Within HSE, a substitutional Sn impurity at the Hf site adjacent to an O monovacancy (SnHf–VO) in monoclinic HfO2 (P21/c, #14) is found to have a binding energy (positive if they attract) (Sn_Hf(0) + v_O(+2) → Sn_Hf–v_O(+2)) of 0.38 eV, a binding energy (positive if they attract) (Sn_Hf(0) + v_O(0) → Sn_Hf–v_O(0)) of 1.99 eV, a binding energy (positive if they attract) (Sn_Hf(-1) + v_O(0) → Sn_Hf–v_O(-1)) of 2.09 eV and a binding energy (positive if they attract) (Sn_Hf(-2) + v_O(0) → Sn_Hf–v_O(-2)) of 1.33 eV.

Within HSE, a substitutional Nb impurity at the Zr site adjacent to an O self-interstitial (Nb_{Zr}–O_{i}) in m-O2Zr (remark: Nb_Zr–O_i(-3) is lower with its parts further apart; the host may rearrange around Nb_Zr–O_i(-3)) is found to have a binding energy (positive if they attract) (Nb_Zr(-1) + O_i(-2) → Nb_Zr–O_i(-3)) of -0.45 eV.